First-principles data

Q: What does r2SCAN + SOC give for YIr<sub>2</sub>Si<sub>2</sub> [I4/mmm, no. 139] (DFT-r2SCAN optimised crystal structure)?
A: The product ρλ of resistivity and mean free path (constant mean free path, along a) is 21.6 ×10⁻¹⁶ Ω m², the product ρλ of resistivity and mean free path (constant mean free path, along c) is 12.2 ×10⁻¹⁶ Ω m² and the product ρλ of resistivity and mean free path (constant mean free path, from the conductivity's mean over directions) is 17.2 ×10⁻¹⁶ Ω m².

Task: estimate the r2SCAN+rVV10 result for initially clean bixbyite Y<sub>2</sub>O<sub>3</sub>(111) after adsorption of 4.6 HCl/nm² (surface area of 1.94 nm² per cell) (remark: a rebuilt layer, which a real surface needn't reach).
Answer: mean Bader charge before the modification (surface O bonded to 1 H of the added atoms) -1.46 e, mean Bader charge after the modification (surface O bonded to 1 H of the added atoms) -1.37 e, mean length of the intact back bonds to Y before the modification (surface O bonded to 1 H of the added atoms) 2.211 Å and mean length of the intact back bonds to Y after the modification (surface O bonded to 1 H of the added atoms) 2.396 Å

Task: estimate the rev-vdW-DF2 on r2SCAN+rVV10 geometries result for Na single atom + 2 V_S (adjacent, both top layer) in free-standing 1H-WS<sub>2</sub> monolayer (remark: not checked against measurements).
Answer: barrier to pass through the sheet from where it lands (from above) 7.46 eV and barrier to pass through the sheet from where it lands (from below) 7.19 eV

Task: estimate the ωB97M-V/SMD//B3LYP-D4 result for the intermediate in the aqueous cleavage of the Ge-N bond of Ge(OH)3-NHGeH3 (a cluster model of germanium oxynitride) by HCl (3 further explicit waters, etchant at 1 mol/L, its parts already together, associative path; at this point: adduct).
Answer: Ge-N Wiberg bond order (bond to the leaving group) 0.53, intrinsic atomic orbital charge on the central Ge 1.59 e, intrinsic atomic orbital charge on the leaving N -0.85 e and Ge-Cl Wiberg bond order (new bond) 0.56

Task: estimate the rev-vdW-DF2//r2SCAN+rVV10 result for the reaction [C4H9S]* + HfCl4 → Cl* + [C4H9S]HfCl3 at a full inhibitor layer of butanethiol (bound by BuSH → C4H9S* + ½ H2; 6.1 per nm²) on clean Co(0001) (A = 1.47 nm² per cell) (remark: not checked against measurements).
Answer: reaction energy (from the separated reactants to the adsorbed products) 0.54 eV

Q: What does r2SCAN meta-GGA give for an O atom (bonded to 1 In, 1 Ga and 1 Zn; 3.03 Å from the defect) at an O vacancy holding two H (charge 0; as two H on metals; the missing O was bonded to 2 Ga and 1 Zn; nearest metals Ga at 1.7 Å, Ga at 1.9 Å, Zn at 2.0 Å, Zn at 3.8 Å and In at 3.9 Å) in non-crystalline InGaZnO<sub>4</sub> (remark: such values missed their lab check; a learned potential made the glass)?
A: The quadrupole coupling C_Q of ¹⁷O is 4.66 MHz and the field-gradient asymmetry η is 0.63.

Task: estimate the a collision-limit estimate on PBE0-D3(BJ) with Lindemann falloff result for the gas-phase reaction WOI3 → WI3 + O (remark: not checked against measurements).
Answer: log10 of an upper bound on the rate constant in s⁻¹ (300 °C, in 100 Pa of N2) -43.6

Q: What does r2SCAN with HSE06 band edges give for C on N's site in ScAl7N8 [Cm] (an ordered alloy, on the 4b site with 3 Al + 1 Sc neighbours at a mean 1.91 Å) (remark: an unsure finite-size correction; the host's gap may be too narrow; this method missed its lab check)?
A: The transition level above valence band (+4/+3) is 0.57 eV, the transition level below conduction band (+4/+3) is 4.78 eV, the transition level above valence band (+3/+1) is 0.74 eV and the transition level below conduction band (+3/+1) is 4.60 eV.

Q: What does r2SCAN meta-GGA give for Cl at the Mo(110)/bcc Ta(110) coincidence interface (substituting on the most open Mo site, one solute atom per 0.63 nm², matched at 9:8 surface cells, rotated by 19.5°, Ta strained by 1.1% and 1.1%) (remark: not checked against measurements; an idealized interface, with no sites tried inside the Ta; an atom of the conductor has entered the other material)?
A: The segregation energy from a substitutional site in bulk Mo (negative if bound) is -1.84 eV.

Q: What does DFT (PBEsol) give for Sc-substituted wurtzite AlN (8.33% cation-site substitution) ((0001)-oriented film at -3% biaxial strain, single Al<sub>44</sub>Sc<sub>4</sub>N<sub>48</sub> special quasirandom structure, lowest unconstrained polarization-switching path found for 48 formula units) (remark: not checked against measurements)?
A: The switching barrier is 90.2 meV per formula unit.

Task: estimate the detailed balance with unit sticking on optB88-vdW//rev-vdW-DF2 result for cyclo[C(CH2CH3)(SiH3)CHCHCHCH] adsorbed on Si-terminated IrSi(011) (axes b < a < c) (remark: the same calculation in rev-vdW-DF2 missed its lab check on binding energies).
Answer: log10 of the desorption rate constant in s⁻¹ (200 °C) 1.8, log10 of the desorption rate constant in s⁻¹ (300 °C) 4.8 and log10 of the desorption rate constant in s⁻¹ (400 °C) 6.9

Task: estimate the HSE06 hybrid DFT result for interstitial boron (B<sub>i</sub>) in zinc-blende Si<sub>0.5</sub>Ge<sub>0.5</sub> (ordered-alloy cell, spin magnetization 0 μB with defect charge +1 and 1 μB with defect charge 0, defect charge 0 taken in a metastable atomic arrangement) (remark: one charge is never the lowest (negative U); such values missed their lab check).
Answer: relaxation energy (charge +1, from the geometry of charge 0) 0.20 eV, Huang Rhys factor (charge +1, from the geometry of charge 0) 9.3, effective phonon energy (charge +1, along the +1/0 configuration coordinate) 22 meV, effective phonon energy (charge 0, along the +1/0 configuration coordinate) 17 meV and emission width at 0 K (hole capture at charge 0) 0.17 eV

Task: estimate the HISS result for hydrogen interstitial close to the amorphous Al<sub>2</sub>O<sub>3</sub>/amorphous InGa<sub>3</sub>Zn<sub>2</sub>O<sub>8</sub> interface (site in a-Al<sub>2</sub>O<sub>3</sub> at 4.1 Å from interface no. 2, bound to 1 O in the +1 state and to 2 Al in the -1 state) (remark: one site in one model; one charge is only metastable; its depth differs with its charge; the same calculation in HSE06 missed its lab check).
Answer: transition level above valence band of amorphous InGa3Zn2O8 (+1/-1) 4.29 eV

Task: estimate the RPBE result for a single Cu adatom at a B step (with a triangular microfacet), with Mn in every second site of its edge, of Cu(111) (remark: the same calculation in r2SCAN+rVV10 missed its lab check on metal adatoms; the added element's arrangement is assumed).
Answer: adsorption energy at the step's foot, from the free atom (negative if bound) -2.841 eV

Q: What does DFT-LDA give for Pca2₁ HfO<sub>2</sub> with 6.25% Er on cation sites, compensated by vacancies on 1.56% of O sites (Hf<sub>30</sub>Er<sub>2</sub>O<sub>63</sub> SQS (one configuration), (001) film, in-plane strain -2% biaxial, single domain, long axis labelled 1, polarization axis labelled 3 with its sense taken from the fluorite parent) (remark: not checked against measurements)?
A: The piezoelectric constant d33,f of a clamped film (along its normal) is -2.14 pm/V.

Q: What does PBEsol ΔSCF on r2SCAN geometries give for W on Hf's site in HfZrO4 [Pc] (polar orthorhombic phase, Hf and Zr in alternate (001) planes, charge +2, atom: O with 1 W at 1.84 Å, 1 Hf at 2.32 Å and 1 Zr at 2.39 Å, 1.8 Å from the defect) (remark: such values missed their lab check)?
A: The core-level O 1s binding-energy shift (relative to the same site in the perfect crystal) is 1.19 eV and the core-level O 1s binding-energy shift (relative to the mean over O's sites in the perfect crystal) is 0.96 eV.

Q: What does rev-vdW-DF2 give for solid Ti(C5Me5)(C3H3N2)3 (C3H3N2 has SMILES c1cn[n-]c1) (C2/c molecular crystal with 4 formula units in the primitive unit cell) (remark: this method missed its lab check on differences between like compounds; this functional's sublimation energies depend on the pseudopotentials)?
A: The static sublimation energy (no vibrations) is 143.6 kJ/mol, the sublimation enthalpy at 298 K (estimated as the static energy minus 2RT) is 138.6 kJ/mol, the energy to separate the crystal into unrelaxed molecules is 150.7 kJ/mol and the energy change of a free molecule on relaxing from its shape in the crystal is -7.1 kJ/mol.

Task: estimate the rev-vdW-DF2 result for the band of the Si-O stretch of OH bonded to Hf and Si (mixed with the motion of the slab's own bonds; one mode per cell) at the reacting site after the step Hf-O-H* + SiCl4 → Hf-O-SiCl3* + HCl (earlier: HfCl4 binds at O-H and loses Cl as HCl, then H2O replaces the grafted group's Cl with OH, releasing HCl (three times)) on OH-terminated α-cristobalite SiO<sub>2</sub>(101) with 4.9 single Si-OH groups per nm² (in-plane cell area of 1.6 nm²) (remark: such values missed their lab check in r2SCAN+rVV10; the product may have lower forms).
Answer: harmonic wavenumber 811 cm-1

Q: What does r2SCAN meta-GGA give for interstitial H near the interface of pseudomorphic Si0.5Ge0.5 on Si(001) (1.4 Å into the Si from interface 1, bonded to 2 Si at charge +1, bonded to 1 Si at charge -1) (remark: one site in one model; shallow levels aren't counted)?
A: The stable charge with the Fermi level at the VBM of Si0.5Ge0.5 is 1 e and the stable charge with the Fermi level at the CBM of Si0.5Ge0.5 is -1 e.

Q: What does r2SCAN+rVV10//rev-vdW-DF2 give for an adlayer of MeCp on Hf/N-terminated HfN(100) (in-plane cell area 1.03 nm²) (remark: not checked against measurements; the program warned about an electronic state)?
A: The mean formation energy per adsorbate (2.9 per nm², against CH4(g) and H2(g)) is 5.34 eV and the mean formation energy per adsorbate (3.9 per nm², against CH4(g) and H2(g)) is 5.59 eV.

Task: estimate the r2SCAN+rVV10//rev-vdW-DF2 result for the decomposition of *CCN to *CN and *C over γ-TiAl(110) with Al termination (remark: the same calculation in rev-vdW-DF2 missed its lab check; the slab's lower magnetic state isn't used).
Answer: activation barrier from the adsorbed reactant 1.20 eV

Q: What does DFT (PBEsol) give for O on N's site in a stack of monoclinic HfO2(001) between TiN(111) electrodes (3.5 Å inside the electrode from interface 1, at a site bonded to 6 Ti, 6.3×10¹³ per cm²) (remark: one site in one model; the oxide holds a little charge at the Fermi level; only its sign was checked against measurements)?
A: The shift of the electron barrier (positive if the effective work function rises) is -0.01 eV.

Task: estimate the DFT (PBEsol) result for Pca2₁ ZrO<sub>2</sub> with 18.8% Dy on cation sites, compensated by vacancies on 4.69% of O sites (no applied stress, one SQS realization with cell contents Zr<sub>26</sub>Dy<sub>6</sub>O<sub>61</sub>) (remark: not checked against measurements; the polar phase is strongly distorted; a more distorted form of the stress-free polar phase is lower).
Answer: Hill bulk modulus 190 GPa and Hill shear modulus 77 GPa

Q: What does scalar-relativistic r2SCAN give for a neutral Ir atom interacting with a neutral Pb atom in vacuum (lowest-energy state found, with respect to the isolated atoms) (remark: not checked against measurements; lacks spin-orbit coupling, which matters here)?
A: The interaction energy (1.2 Å apart) is 154.9 eV, the interaction energy (1.3 Å apart) is 100.3 eV, the interaction energy (1.4 Å apart) is 64.71 eV, the interaction energy (1.5 Å apart) is 40.70 eV, the interaction energy (1.6 Å apart) is 24.98 eV and the interaction energy (1.8 Å apart) is 8.060 eV.